| Formula | Space group | Case | Theory | Remark | Result |
|---|---|---|---|---|---|
| an isolated pair of neutral V and Pt atoms | - | lowest electronic state found, spin-unrestricted | scalar-relativistic Hartree-Fock | unlike r2SCAN's | net number of unpaired spins (0.5 Å apart) 5 |
| isolated system of one neutral lutetium atom and one neutral platinum atom | - | lowest electronic state found, relative to the separate atoms | scalar-relativistic MP2 | not checked against measurements; lacks spin-orbit coupling, which matters here | interaction energy (1.1 Å apart) 164.7 eV; interaction energy (1.2 Å apart) 99.47 eV; interaction energy (1.3 Å apart) 59.35 eV; interaction energy (1.4 Å apart) 34.47 eV; interaction energy (1.5 Å apart) 18.72 eV; interaction energy (2 Å apart) -5.085 eV |
| polar orthorhombic (Pca21) Hf₀.₅Zr₀.₅O₂ with Ge on 6.25% of the cation sites | - | (001) film at -3% biaxial strain, one quasi-random Hf15Zr15Ge2O64 cell, lowest unconstrained path found for polarization reversal in 32 formula units | HSE06 on r2SCAN+rVV10 geometries | - | calculated band gap (at the transition state) 5.58 eV |
| uncovered (0001) face of ruthenium | - | surface Ru atom (bonded to 9 Ru, and to Se of the adsorbate; level with the adsorbate-free surface's top heavy atom) beside intact adsorbed H2Se, coverage 0.99 per nm² | RPBE ΔSCF on r2SCAN+rVV10 geometries | its lab check passed, but had no case like this; at best metastable, as a reacted form is lower | core-level Ru 3d5/2 binding energy (from the Fermi level, calibrated to one measured line) 279.73 eV; core-level Ru 3d5/2 binding-energy shift (relative to the substrate's own line) -0.27 eV |
| tantalum nitride | #189 | one H atom captured by the N monovacancy, H next to 5 Ta and 2 N | r2SCAN | rough, from a coarse k-mesh | relaxation volume -0.4 Å³ |
| Ti₃AlC(001)/monoclinic HfO₂(001)/Ti₃AlC(001) | - | Al atom (bonded to 8 Ti at 2.79 to 3.01 Å and 1 Hf at 3.12 Å; in the electrode's outer plane) in a stack | r2SCAN ΔSCF | atoms' shifts narrowly missed their lab check; one small model of the interface; the stack's own moments are left out | core-level Al 2p binding energy (from the Fermi level, calibrated to one measured line) 72.04 eV |
| the gas-phase dissociative electron attachment e⁻ + Zr(SiH3)Cl3 → Zr(SiH3)Cl2 + Cl⁻ | - | - | r2SCAN-D4//ωB97X-D3(BJ) | not checked against measurements | thermochemical threshold energy at 0 K 1.61 eV |
| amorphous InGaZnO₄ quenched at 270 K/ps | - | O atom (neighbours Ga at 1.85 Å (which has 3 O), Zn at 1.94 Å (4 O), In at 2.19 Å (6 O), Zn at 2.34 Å (4 O); 2.92 Å from the defect) at an O vacancy (charge +1; the missing O was bonded to 2 Ga and 1 Zn; nearest metals Ga at 1.8 Å, Ga at 2.0 Å, Zn at 2.5 Å, Zn at 3.1 Å and In at 3.3 Å) | HSE06 on r2SCAN geometries | not checked against measurements; a learned potential made the glass; this form is never the stable one in HSE06 | isotropic ¹⁷O hyperfine coupling -23.1 MHz; principal ¹⁷O hyperfine value (smallest in size) -16.0 MHz; principal ¹⁷O hyperfine value (middle in size) -16.2 MHz; principal ¹⁷O hyperfine value (largest in size) -37.3 MHz |
| amorphous In-Ga-Zn oxide (In:Ga:Zn = 1:3:2) | - | O atom (bonded to 3 Ga and 1 Zn; to 2 Ga and 1 Zn without the defect; 3.76 Å from the defect) at interstitial H (charge -1; as a hydroxyl; nearest metals Ga at 2.4 Å, Zn at 2.6 Å, In at 3.0 Å, Ga at 3.1 Å and Zn at 3.3 Å) | LAK on r2SCAN geometries | such values missed their lab check; a learned potential made the glass; metals trap two of the electrons, and in HSE06 such forms are almost never as stable as charge +1; includes a lasting rearrangement of the glass | quadrupole coupling C_Q of ¹⁷O 2.89 MHz |
| molybdenum | #229 | (3 2 1̄)-oriented surface, unreconstructed, vicinal to (110) | RPBE on rescaled PBEsol geometries | not checked against measurements | work function 4.03 eV |
| aluminum antimonide | - | Cr interstitial (Crᵢ) | DD-RSH-CAM | a lower state may be missing; the guest may have taken a host atom's site; a charge may not be stable; this method missed its lab check | lowest stable charge -1 e |
| gas-phase reaction AlH3 → AlH + H2 | - | - | ωB97M-V//PBE0-D3(BJ) | not checked against measurements | activation enthalpy at 298 K (one step) 269.9 kJ/mol; Gibbs energy of activation at 298 K and 1 bar (one step) 265 kJ/mol; Gibbs energy of activation at 500 K and 1 bar (one step) 261 kJ/mol; Gibbs energy of activation at 700 K and 1 bar (one step) 258 kJ/mol |
| gaseous chlorodimethylaluminium dimer ([AlMe2Cl]2) | - | Cl atom (bonded to 2 Al; one of 2 alike), isolated molecule | HSE06 ΔSCF on r2SCAN+rVV10 geometries | its lab check passed, but lacked some of these elements | core-level Cl 2p3/2 binding energy (from the vacuum level, calibrated to one measured line) 206.06 eV; core-level Cl 2p3/2 binding-energy shift (relative to Cl bonded to H in gaseous HCl) -1.33 eV |
| SiClI* → SiCl* + I* on the Si-terminated TaSi₂(101̄2) surface | - | - | r2SCAN+rVV10//rev-vdW-DF2 | the same calculation in rev-vdW-DF2 missed its lab check | activation barrier from the adsorbed reactant 0.04 eV |
| silicon | - | Ti interstitial (Tiᵢ), charge +2, spin 1, about C3v symmetry, nucleus: Ti with 10 Si at 2.48 to 2.81 Å, part of the defect and with the most spin | PBEsol on HSE06 geometries | - | net spin on the atom (in its Voronoi cell) 0.918 electrons |
| dried non-crystalline SiO₂ with strained, surface-exposed Si and free OH at an areal density of 1.4 nm⁻² | - | Cl atom (in AlCl2; bonded to Al; accepting an H bond from O) of reacted AlCl3 (split into AlCl2 (on O) and Cl (on Si)), coverage 0.69 per nm² | HSE06 ΔSCF on r2SCAN+rVV10 geometries | not checked against measurements; one small patch, and a learned potential made the glass; the surface is metastable, as it has a lower form; other products may be lower | core-level Cl 2p3/2 binding-energy shift (relative to Cl bonded to Al in gaseous AlCl3) -1.31 eV |